First-principles data

| Crystal | Functional | Remark | Static relative permittivity |
|---|---|---|---|
| a-Ti₀.₃₈Al₀.₃Si₀.₁₇Nb₀.₁₅O₁.₉₂₅ | r²SCAN | a learned potential made the glass | 15.5 |
| amorphous Hf55Si26Al19 oxide | r²SCAN | a learned potential made the glass | 11.5 |
| a-In₀.₃₈Zn₀.₃₆Al₀.₂₆O₁.₃₂ | r²SCAN | a learned potential made the glass | 12.0 |
| amorphous In70Ga17Sn13 oxide | r²SCAN | a learned potential made the glass | 15.4 |
| a-Si₀.₆₇P₀.₂₆La₀.₀₇O₂.₀₉₅ | r²SCAN | a learned potential made the glass | 5.06 |
| amorphous hafnium oxynitride (N/(N+O) = 0.5) | r²SCAN | a learned potential made the glass | 24.5 |
| a-Ta₀.₃₆Al₀.₃₅Hf₀.₂₉O₂.₀₀₅ | r²SCAN | a learned potential made the glass | 14.3 |
| amorphous Sn39Ga30In26Si5 oxide | r²SCAN | a learned potential made the glass | 13.8 |
| a-In₀.₅₄Zn₀.₃₄Si₀.₀₆Sn₀.₀₆O₁.₃₉ | r²SCAN | a learned potential made the glass | 14.0 |
| a-Zr₀.₆₁Sc₀.₂₉Y₀.₁O₁.₈₀₅ | r²SCAN | a learned potential made the glass | 21.1 |
| amorphous hafnium aluminum yttrium oxynitride (Al/(Hf+Al+Y) = 0.29, Y/(Hf+Al+Y) = 0.17, N/(N+O) = 0.37) | r²SCAN | a learned potential made the glass | 18.2 |
| a-La₀.₅₈Si₀.₄₂O₁.₇₁ | r²SCAN | a learned potential made the glass | 16.4 |
| amorphous Ti50Zr32Hf18 oxide | r²SCAN | a learned potential made the glass | 25.3 |
| a-Ge₀.₁₄As₀.₃₁Se₀.₄₃S₀.₁₂ | r²SCAN | a learned potential made the glass | 10.0 |
| a-Ta₀.₇₆Si₀.₂₄O₂.₃₈ | r²SCAN | a learned potential made the glass | 12.9 |
| a-Zr₀.₃₉La₀.₂₂Si₀.₂Y₀.₁₉O₁.₇₉₅ | r²SCAN | a learned potential made the glass | 19.5 |
| a-Hf₀.₆₇Ti₀.₂₃Al₀.₁O₁.₉₅ | r²SCAN | a learned potential made the glass | 19.9 |
| amorphous silicon calcium oxynitride (Ca/(Si+Ca) = 0.22, N/(N+O) = 0.54) | r²SCAN | a learned potential made the glass | 8.86 |
| a-Si₀.₂₃As₀.₁Se₀.₆₇ | r²SCAN | a learned potential made the glass | 6.60 |
| amorphous Si52N38O10 at 2.454 g/cm³ | r²SCAN | a learned potential made the glass | 9.54 |
| amorphous Ge25Si8S34Se33 | r²SCAN | a learned potential made the glass | 6.85 |
| a-Al₀.₈₃Sc₀.₁₇O₁.₅ | r²SCAN | a learned potential made the glass | 9.74 |
| amorphous As18Ge16Se55Te11 | r²SCAN | a learned potential made the glass | 11.4 |
| amorphous Si oxynitride with 54% N | r²SCAN | a learned potential made the glass | 6.76 |
| amorphous Ge34As30Te36 | r²SCAN | a learned potential made the glass | 20.8 |
| a-Ga₀.₃Sb₀.₁₁Se₀.₅₉ | r²SCAN | a learned potential made the glass | 15.9 |
| a-Ta₀.₅₄La₀.₄₆O₂.₀₄ | r²SCAN | a learned potential made the glass | 20.6 |
| a-Ge–Se (20 at.% Ge and 80 at.% Se) | r²SCAN | a learned potential made the glass | 7.44 |
| amorphous Ge62Ti22Hf10Te6 oxide | r²SCAN | a learned potential made the glass | 9.30 |
| a-In₀.₃₈Sn₀.₃₆Ga₀.₁₈Al₀.₀₈O₁.₆₈ | r²SCAN | a learned potential made the glass | 14.7 |
| amorphous aluminum boron silicon oxynitride (B/(Al+B+Si) = 0.37, Si/(Al+B+Si) = 0.07, N/(N+O) = 0.48) | r²SCAN | a learned potential made the glass | 8.06 |
| a-Al₀.₅₄Ba₀.₂₅Si₀.₁₆Zr₀.₀₅O₁.₄₈ | r²SCAN | a learned potential made the glass | 9.28 |